B1 Pt2, (10-11) slab, t ≈ 10 Å, outermost Pt atoms replaced with Pd
functional: DFT (PBEsol)
density of states within about 0.2 eV of the Fermi level: 0.340 states/eV per atom

NbRu6Al5 (space group Immm), (001) surface, 19.1 Å film
functional: r2SCAN+SOC
density of states within about 0.2 eV of the Fermi level: 0.677 states/eV per atom

orthorhombic C6 Ta5 Zr1 (space group No. 65), (010) surface, slab thickness = 20.1 Å
functional: mTASK
density of states within about 0.2 eV of the Fermi level: 0.272 states/eV per atom

La5RuSe4 (space group I4/m), (110) surface, 13.4 Å film
functional: r2SCAN meta-GGA
density of states within about 0.2 eV of the Fermi level: 0.570 states/eV per atom

Pd3Au4Cu (space group C2/m)
functional: DFT-LDA
density of states within about 0.2 eV of the Fermi level: 0.400 states/eV per atom

hexagonal Ga1 Pd2 Sr1 (space group No. 194)
functional: HSEsol
density of states within about 0.2 eV of the Fermi level: 0.392 states/eV per atom

orthorhombic C2 Mo1 U1 (space group No. 62), (010) surface, slab thickness = 7.9 Å
functional: HSE06 hybrid DFT
density of states within about 0.2 eV of the Fermi level: 0.560 states/eV per atom

orthorhombic Ir5 Ru1 (space group No. 65), (100) surface, slab thickness = 7.6 Å
functional: rMS-RPBEl
density of states within about 0.2 eV of the Fermi level: 1.340 states/eV per atom

Cu1 Pt2 Si2 Sr1, (10-10) slab, roughly 11 angstroms thick, using the ordered phase's crystallographic axes, outermost platinum atoms replaced by nickel
functional: HSE06 hybrid DFT
remark: doubtful
density of states within about 0.2 eV of the Fermi level: 0.264 states/eV per atom

orthorhombic Co1 Mg1 Zr1 (space group No. 63), (001) surface, slab thickness = 11.9 Å
functional: DFT (PBEsol)
density of states within about 0.2 eV of the Fermi level: 0.866 states/eV per atom

monoclinic Co1 P2 Ru1 (space group No. 11), (001) surface, slab thickness = 11.5 Å
functional: r2SCAN+rVV10
remark: doubtful
density of states within about 0.2 eV of the Fermi level: 0.442 states/eV per atom

tetragonal Mo1 Ni2 Pt1 (space group No. 139)
functional: DFT-LDA
density of states within about 0.2 eV of the Fermi level: 0.811 states/eV per atom
mean Fermi velocity: 3.471 10⁵ m/s

orthorhombic Al1 Ge1 Pt4 Sc2 (space group No. 38), (010) surface, slab thickness = 8.8 Å
functional: v2-sregTM
density of states within about 0.2 eV of the Fermi level: 0.420 states/eV per atom

rhombohedral Co1 Ni4 Pt2 (space group No. 160), (11-20) surface, slab thickness = 3.9 Å
functional: DFT (PBEsol)
density of states within about 0.2 eV of the Fermi level: 1.638 states/eV per atom
spin polarisation near the Fermi level: -70.45 %
largest spin moment on one atom: 2.033 μB

tetragonal Al1 Ca6 Ga1 (space group No. 139), (100) surface, slab thickness = 7.9 Å
functional: DFT (PBEsol)
remark: doubtful
density of states within about 0.2 eV of the Fermi level: 0.975 states/eV per atom

LaTa2Ru3 (space group P4/mmm)
functional: DFT (PBEsol)
density of states within about 0.2 eV of the Fermi level: 0.683 states/eV per atom
shear modulus (Hill average): 74.33 GPa
Young's modulus (Hill average): 195.6 GPa
elastic constant C11: 334.1 GPa
elastic constant C12: 102.1 GPa
elastic constant C13: 100.3 GPa